Computed values

We ran transition-state theory on optB88-vdW//r2SCAN+rVV10 on the reaction MoO2Cl2 → MoO2Cl* + Cl* at a full inhibitor layer of benzaldehyde (bound by benzaldehyde → benzaldehyde*; 2.2 per nm²) on bare TiN(100) (1.78 nm² cell, gas at 10 Pa) (remark: not checked against measurements; from a constrained structure, not a true saddle; its electronic state is in doubt; other bonds change too; the inhibitors move aside, over an unknown barrier; with estimated vibrations) and found that its log10 of the reverse rate constant in s⁻¹ (400 °C) is 6.3.

We ran transition-state theory on r2SCAN+rVV10 on the reaction [C5H7O2]* + WF6 → F* + [C5H7O2]WF5* at a full inhibitor layer of acetylacetone (enol) (bound by Hacac → C5H7O2* + ½ H2; 2.7 per nm²) on W (110), bare (surface cell area 1.48 nm², p = 10 Pa) (remark: not checked against measurements; with estimated vibrations) and found that its log10 of the reverse rate constant in s⁻¹ (400 °C) is 6.2.

When the reaction [C2H2O2]H* + RuO4 → [C2H2O2]ORuO2(OH)* at a full inhibitor layer of acetic acid (bound by AcOH → C2H3O2* + ½ H2; 7.6 per nm²) on Ru (0001), bare (surface cell area 1.57 nm², p = 10 Pa) is calculated with transition-state theory on rev-vdW-DF2//r2SCAN+rVV10 (remark: not checked against measurements; each molecule is taken to wait as the bound ion; from a constrained structure, not a true saddle; with estimated vibrations), the log10 of the reverse rate constant in s⁻¹ (250 °C) is 1.8.

We ran transition-state theory on r2SCAN+rVV10 on the reaction RuO4 → RuO3(Cl)* + O* (insertion of its Ru=O into the surface's bond to Cl, with what it took from the surface in brackets, in which further bonds part too) on c(2×2)-Cl phase on Cu(100), half a monolayer in the fourfold hollow sites (surface cell area 1.01 nm², p = 10 Pa) (remark: this method missed its lab check on sticking probabilities; a higher saddle may lie on the way; other bonds change too; the saddle may be that of another motion) and found that its log10 of the reverse rate constant in s⁻¹ (250 °C) is -0.8.

When the reaction O-H* + RuO4 → O-RuO3(OH)* on m-HfO$_{2}$(-111) with surface hydroxyls present as bridging OH (2.3 nm⁻²) and terminal OH (2.3 nm⁻²) (surface cell area 1.31 nm², p = 10 Pa) is calculated with transition-state theory on rev-vdW-DF2//r2SCAN+rVV10 (remark: this method missed its lab check on sticking probabilities; a lower path may exist; other bonds change too; the reference surface relaxed to a lower form; the surface rearranged as it relaxed), the log10 of the reverse rate constant in s⁻¹ (250 °C) is 7.3.